We ran r2SCAN + transition-state theory on a-In-Ga-Zn-O (In:Ga:Zn = 2:1:2) containing an H_i defect (sample #4, 161 atoms) (remark: a learned potential made the glass; the activation energy is too high, to judge by measurements; corrected for the glass's own relaxation) and found that its Arrhenius activation energy of the defect diffusivity (q = +1, 100–400 °C) is 1.17 eV and its log10 of the pre-exponential factor of the diffusion coefficient in cm²/s, q = +1, from 100 to 400 °C is -1.9.
We ran DD-PBE0 + transition-state theory with r2SCAN prefactors on oxygen vacancy in amorphous indium–zinc oxide (In:Zn atomic ratio 5:1) (sample-averaged value) (remark: a learned potential made the glass; not checked against measurements) and found that its Arrhenius activation energy of the defect diffusivity (q = +2, 100–400 °C) is 1.15 eV.
We ran HSE06 (relaxed in HSE06) + transition-state theory with r2SCAN prefactors on a-In-Ga-Zn-O (In:Ga:Zn = 2:1:1) containing an H_i defect (sample #3, 171 atoms) (remark: a learned potential made the glass; the activation energy is too high, to judge by measurements) and found that its Arrhenius activation energy of the defect diffusivity (q = +1, 100–400 °C) is 1.46 eV and its log10 of the pre-exponential factor of the diffusion coefficient in cm²/s, q = +1, from 100 to 400 °C is 0.0.
We ran DD-PBE0 + transition-state theory with r2SCAN prefactors on oxygen vacancy in low-density amorphous InGaZnO4 (4.75 g/cm³) (sample #6, 168 atoms) (remark: a learned potential made the glass; not checked against measurements) and found that its Arrhenius activation energy of the defect diffusivity (q = +2, 100–400 °C) is 1.97 eV and its log10 of the pre-exponential factor of the diffusion coefficient in cm²/s, q = +2, from 100 to 400 °C is -0.4.
We ran HSE06 + transition-state theory with r2SCAN prefactors on an O vacancy in amorphous In-Ga-Zn oxide (In:Ga:Zn = 4:1:1) (174-atom sample no. 7) (remark: a learned potential made the glass; not checked against measurements) and found that its Arrhenius activation energy of the defect diffusivity (q = +2, 100–400 °C) is 1.40 eV and its log10 of the pre-exponential factor of the diffusion coefficient in cm²/s, q = +2, from 100 to 400 °C is -2.2.
When a-In-Ga-Zn-O (In:Ga:Zn = 3:1:1) containing an H_i defect (sample #2, 168 atoms) is calculated with r2SCAN + transition-state theory (remark: a learned potential made the glass; the activation energy is too high, to judge by measurements), the Arrhenius activation energy of the defect diffusivity (q = +1, 100–400 °C) is 1.21 eV and the log10 of the pre-exponential factor of the diffusion coefficient in cm²/s, q = +1, from 100 to 400 °C is -1.7.
When amorphous indium zinc oxide (In:Zn = 2:1 in atomic ratio) with interstitial hydrogen (sample #8, 168 atoms) is calculated with HISS + transition-state theory with r2SCAN prefactors (remark: a learned potential made the glass; the activation energy is too high, to judge by measurements; the highest saddle's energy is only estimated; corrected for the glass's own relaxation), the Arrhenius activation energy of the defect diffusivity (q = +1, 100–400 °C) is 1.38 eV and the log10 of the pre-exponential factor of the diffusion coefficient in cm²/s, q = +1, from 100 to 400 °C is -0.6.
We ran HSE06 (relaxed in HSE06) + transition-state theory with r2SCAN prefactors on a-In-Sn-Zn-O (In:Sn:Zn = 3:1:2) containing an H_i defect (sample #4, 145 atoms) (remark: a learned potential made the glass; the activation energy is too high, to judge by measurements) and found that its Arrhenius activation energy of the defect diffusivity (q = +1, 100–400 °C) is 1.07 eV and its log10 of the pre-exponential factor of the diffusion coefficient in cm²/s, q = +1, from 100 to 400 °C is -2.1.
When amorphous indium zinc oxide (In:Zn = 1:3 in atomic ratio) with interstitial hydrogen (sample #3, 153 atoms) is calculated with HSE06 (relaxed in HSE06) + transition-state theory with r2SCAN prefactors (remark: a learned potential made the glass; the activation energy is too high, to judge by measurements), the Arrhenius activation energy of the defect diffusivity (q = +1, 100–400 °C) is 1.48 eV and the log10 of the pre-exponential factor of the diffusion coefficient in cm²/s, q = +1, from 100 to 400 °C is -0.9.
We ran DD-PBE0 + transition-state theory with r2SCAN prefactors on interstitial H in amorphous In-Ga oxide (In:Ga = 1:2) (180-atom sample no. 3) (remark: a learned potential made the glass; the activation energy is too high, to judge by measurements) and found that its Arrhenius activation energy of the defect diffusivity (q = +1, 100–400 °C) is 1.18 eV and its log10 of the pre-exponential factor of the diffusion coefficient in cm²/s, q = +1, from 100 to 400 °C is -1.1.
When oxygen vacancy in amorphous indium–zinc oxide (In:Zn atomic ratio 1:1) (sample-averaged value) is calculated with HSE06 (relaxed in HSE06) + transition-state theory with r2SCAN prefactors (remark: a learned potential made the glass; not checked against measurements), the Arrhenius activation energy of the defect diffusivity (q = +2, 100–400 °C) is 1.20 eV.
When O-site vacancy in the amorphous phase of In2O3 (sample #3, 180 atoms) is calculated with HISS + transition-state theory with r2SCAN prefactors (remark: a learned potential made the glass; not checked against measurements), the Arrhenius activation energy of the defect diffusivity (q = +2, 100–400 °C) is 1.39 eV and the log10 of the pre-exponential factor of the diffusion coefficient in cm²/s, q = +2, from 100 to 400 °C is -1.2.
We ran HSE06 (relaxed in HSE06) + transition-state theory with r2SCAN prefactors on amorphous gallium zinc oxide (Ga:Zn = 1:1 in atomic ratio) with interstitial hydrogen (sample #2, 162 atoms) (remark: a learned potential made the glass; the activation energy is too high, to judge by measurements) and found that its Arrhenius activation energy of the defect diffusivity (q = +1, 100–400 °C) is 1.14 eV and its log10 of the pre-exponential factor of the diffusion coefficient in cm²/s, q = +1, from 100 to 400 °C is -1.2.
When a-In-Ga-Zn-O (In:Ga:Zn = 1:4:1) containing an H_i defect (sample #7, 174 atoms) is calculated with HISS + transition-state theory with r2SCAN prefactors (remark: a learned potential made the glass; the activation energy is too high, to judge by measurements), the Arrhenius activation energy of the defect diffusivity (q = +1, 100–400 °C) is 1.40 eV and the log10 of the pre-exponential factor of the diffusion coefficient in cm²/s, q = +1, from 100 to 400 °C is -1.9.
We ran HSE06 + transition-state theory with r2SCAN prefactors on interstitial H in amorphous In-Ga oxide (In:Ga = 3:1) (180-atom sample no. 7) (remark: a learned potential made the glass; the activation energy is too high, to judge by measurements) and found that its Arrhenius activation energy of the defect diffusivity (q = +1, 100–400 °C) is 1.19 eV and its log10 of the pre-exponential factor of the diffusion coefficient in cm²/s, q = +1, from 100 to 400 °C is -1.0.
We ran r2SCAN + transition-state theory on amorphous indium gallium oxide (In:Ga = 1:5 in atomic ratio) with interstitial hydrogen (sample #8, 180 atoms) (remark: a learned potential made the glass; the activation energy is too high, to judge by measurements) and found that its Arrhenius activation energy of the defect diffusivity (q = +1, 100–400 °C) is 1.31 eV and its log10 of the pre-exponential factor of the diffusion coefficient in cm²/s, q = +1, from 100 to 400 °C is -1.0.
We ran DD-PBE0 + transition-state theory with r2SCAN prefactors on oxygen vacancy (V_O) in amorphous indium gallium zinc oxide with In:Ga:Zn = 1:1:2 (sample #6, 162 atoms) (remark: a learned potential made the glass; not checked against measurements) and found that its Arrhenius activation energy of the defect diffusivity (q = +2, 100–400 °C) is 1.06 eV and its log10 of the pre-exponential factor of the diffusion coefficient in cm²/s, q = +2, from 100 to 400 °C is -1.5.
We ran r2SCAN + transition-state theory on a-In-Ga-Zn-O (In:Ga:Zn = 1:3:6) containing an H_i defect (sample #4, 154 atoms) (remark: a learned potential made the glass; the activation energy is too high, to judge by measurements) and found that its Arrhenius activation energy of the defect diffusivity (q = +1, 100–400 °C) is 0.94 eV and its log10 of the pre-exponential factor of the diffusion coefficient in cm²/s, q = +1, from 100 to 400 °C is -1.6.
When oxygen vacancy in amorphous gallium–zinc oxide (Ga:Zn atomic ratio 1:5) (sample #4, 150 atoms) is calculated with HSE06 (relaxed in HSE06) + transition-state theory with r2SCAN prefactors (remark: a learned potential made the glass; not checked against measurements), the Arrhenius activation energy of the defect diffusivity (q = +2, 100–400 °C) is 1.44 eV and the log10 of the pre-exponential factor of the diffusion coefficient in cm²/s, q = +2, from 100 to 400 °C is -0.8.
When oxygen vacancy in amorphous gallium–zinc oxide (Ga:Zn atomic ratio 5:1) (sample #2, 174 atoms) is calculated with r2SCAN + transition-state theory (remark: a learned potential made the glass; not checked against measurements), the Arrhenius activation energy of the defect diffusivity (q = +2, 100–400 °C) is 1.46 eV and the log10 of the pre-exponential factor of the diffusion coefficient in cm²/s, q = +2, from 100 to 400 °C is -1.7.
We ran HISS + transition-state theory with r2SCAN prefactors on an O vacancy in amorphous In-Ga-Zn oxide (In:Ga:Zn = 1:3:2) (168-atom sample no. 5) (remark: a learned potential made the glass; not checked against measurements) and found that its Arrhenius activation energy of the defect diffusivity (q = +2, 100–400 °C) is 1.67 eV and its log10 of the pre-exponential factor of the diffusion coefficient in cm²/s, q = +2, from 100 to 400 °C is -1.0.
When a-In-Ga-Zn-O (In:Ga:Zn = 3:2:1) containing an H_i defect (sample #6, 174 atoms) is calculated with HISS + transition-state theory with r2SCAN prefactors (remark: a learned potential made the glass; the activation energy is too high, to judge by measurements), the Arrhenius activation energy of the defect diffusivity (q = +1, 100–400 °C) is 1.46 eV and the log10 of the pre-exponential factor of the diffusion coefficient in cm²/s, q = +1, from 100 to 400 °C is -1.0.
When oxygen vacancy in amorphous indium–gallium oxide (In:Ga atomic ratio 2:1) (sample #1, 180 atoms) is calculated with HSE06 + transition-state theory with r2SCAN prefactors (remark: a learned potential made the glass; not checked against measurements), the Arrhenius activation energy of the defect diffusivity (q = +2, 100–400 °C) is 1.24 eV and the log10 of the pre-exponential factor of the diffusion coefficient in cm²/s, q = +2, from 100 to 400 °C is -0.7.
When oxygen vacancy in amorphous indium–zinc oxide (In:Zn atomic ratio 1:5) (sample #5, 150 atoms) is calculated with r2SCAN + transition-state theory (remark: a learned potential made the glass; not checked against measurements), the Arrhenius activation energy of the defect diffusivity (q = +2, 100–400 °C) is 1.27 eV and the log10 of the pre-exponential factor of the diffusion coefficient in cm²/s, q = +2, from 100 to 400 °C is -0.7.